Calculated properties

Q: What does PBEsol ΔSCF on HSE06 geometries give for a Si atom (bonded to 4 O at 1.56 to 1.67 Å; 4.1 Å from the defect's centre; 0.4 Å into the amorphous SiO2 from the interface) at interstitial O (charge 0; 1.3 Å into the amorphous SiO2 from the interface) in a stack of interface model of orthorhombic HfO2(100) on a-SiO2 (remark: atoms' shifts narrowly missed their lab check; one small model of the interface; the frozen core made Si's shifts 12% too large in test molecules)?
A: The Si 2p chemical shift relative to the same atom in the absence of the defect is 0.02 eV, the initial-state Si 2p binding energy shift relative to the same atom in the defect-free structure is 0.01 eV and the Si 2p chemical shift due to final-state effects, relative to the same atom in the defect-free system is 0.01 eV.

Task: estimate the rev-vdW-DF2 on r²SCAN+rVV10 geometries result for Fe/1T-PtSe2 monolayer with one upper-face Se monovacancy (one Fe atom, no substrate) (remark: the same calculation in r2SCAN+rVV10 missed its lab check).
Answer: depth of the deepest binding site below the free-atom energy (positive if bound) 4.26 eV and energy change from an adatom on the pristine sheet to the most stable site -2.04 eV

Q: What does harmonic transition-state theory on r²SCAN+rVV10//rev-vdW-DF2 give for the reaction RuCp2* → Ru(cyclo[CCHCHCHCH])(Cp)* + H* on Ru/Si-terminated CsCl-type RuSi(110) (remark: the same calculation in rev-vdW-DF2 missed its lab check on barriers; the barrier may be too low, as DFT didn't follow the whole path)?
A: The log10(k_f/s⁻¹) at 200 °C is 9.4, the log10(k_f/s⁻¹) at 300 °C is 9.9, the log10(k_f/s⁻¹) at 400 °C is 10.2, the log10 of the reverse rate constant in s⁻¹ at 300 °C, per site at unit coverages is 0.6 and the log10 of the probability of reaction per surface impingement from the gas at 300 °C is -0.4.

Task: estimate the r²SCAN ΔSCF on r²SCAN+rVV10 geometries result for an F atom (bonded to C; one of 3 alike) of intact adsorbed hexafluorobutadiene on bare (110)-oriented molybdenum surface (adsorbed at an areal density of 0.89/nm²) (remark: not checked against measurements; at best metastable, as a reacted form is lower).
Answer: F 1s CLS w.r.t. C-bound F in C4F6(g) (heavy-neighbour distance 1.31 Å, adsorbate-free surface WF added) -4.12 eV, initial-state part of the F 1s shift (relative to F bonded to C in gaseous C4F6, 1.31 Å from its heavy neighbour, after adding the adsorbate-free surface's work function) -1.43 eV and final-state (screening) part of the F 1s shift (relative to F bonded to C in gaseous C4F6, 1.31 Å from its heavy neighbour, after adding the adsorbate-free surface's work function) -2.69 eV